r2SCAN+U+rVV10 shifted to the HSE06 gap gives CdCo₂Br₆ in C2/m a photon energy at which the direct absorption coefficient reaches 1 μm⁻¹ of 3.92 eV, a theoretical onset energy in excess of the band gap Eg of 0.19 eV, a photon energy at which the direct absorption coefficient reaches 10 μm⁻¹ of 4.07 eV, an α at 589 nm (direct transitions only) of 0.00 per μm and a maximum theoretical PV efficiency for a 0.5-micrometer-thick absorber (direct absorption only) of 0.1 %.
r2SCAN predicts that CrMnAs in P4/nmm has a chromium 3d occupation number per atom of 5.1, a DOS-weighted average of E − EF over occupied Cr 3d states of -2.48 eV, a manganese 3d occupation number per atom of 5.5, a DOS-weighted average of E − EF over occupied Mn 3d states of -3.74 eV, an arsenic 4s occupation number per atom of 1.6 and a DOS-weighted average of E − EF over occupied As 4s states of -12.28 eV.
r2SCAN predicts that Ba₃AgZn₂ in P4/mmm has a plasma frequency ωp of 3.97 eV, an RMS Fermi velocity of 4.30 ×10⁵ m/s, a λ × ρ0 of 15.3 ×10⁻¹⁶ Ω m², a lowest plasma frequency ωp of 3.69 eV, a ħω_p (max) of 4.11 eV and an electrical resistivity times electron mean free path (ρ·λ) for transport along the best axis of 13.6 ×10⁻¹⁶ Ω m².
r2SCAN predicts that YBiRu2O7 in Imma has an yttrium 4d occupation number per atom of 1.1, a centre of gravity of the occupied Y 4d states with respect to the top of the valence band of -4.88 eV, a bismuth 6s occupation number per atom of 1.8, a centre of gravity of the occupied Bi 6s states with respect to the top of the valence band of -9.38 eV, a bismuth 6p occupation number per atom of 1.2 and a centre of gravity of the occupied Bi 6p states with respect to the top of the valence band of -5.43 eV.
r2SCAN gives YSiO₂N in Cmcm an yttrium 4d occupation number per atom of 1.1, a centre of gravity of the occupied Y 4d states with respect to the top of the valence band of -3.05 eV, a silicon 3p occupation number per atom of 1.0, a centre of gravity of the occupied Si 3p states with respect to the top of the valence band of -4.39 eV, an oxygen 2p occupation number per atom of 5.0 and a centre of gravity of the occupied O 2p states with respect to the top of the valence band of -3.11 eV.
r2SCAN+rVV10 gives CsRbInBr₃ in Cmmm an abs(CQ) for Rb of 1.25 MHz, a highest Rb NQR frequency of 0.697 MHz, an electric field gradient Vzz at In of 1.23 ×10²¹ V/m², an indium electric field gradient (EFG) asymmetry parameter of 0.72, an abs(CQ) for In of 22.9 MHz and a highest In NQR frequency of 3.65 MHz.
r2SCAN predicts that Ir₃PdGe₄ in Pm has a plasma frequency ωp of 3.84 eV, an RMS Fermi velocity of 5.64 ×10⁵ m/s, a λ × ρ0 of 20.4 ×10⁻¹⁶ Ω m², a lowest plasma frequency ωp of 2.10 eV, a ħω_p (max) of 5.52 eV and an electrical resistivity times electron mean free path (ρ·λ) for transport along the best axis of 10.7 ×10⁻¹⁶ Ω m².
r2SCAN+rVV10 predicts that Ba₆Sb₂AsTe in P2₁/c has an abs(CQ) for As of 32.2 MHz, a highest As NQR frequency of 17.1 MHz, an electric field gradient Vzz at Te of 6.41 ×10²¹ V/m² and a tellurium electric field gradient (EFG) asymmetry parameter of 0.95.